Calculations on YV$_{2}$Co$_{2}$ (I4/mmm) with GGA-PBEsol yield an atomic volume of 15.1 A^3/atom.
With r²SCAN, we obtain for Ge$_{7}$C (Pmm2) (+1% biaxial strain in the (010) plane) an atomic volume of 20.1 A^3/atom.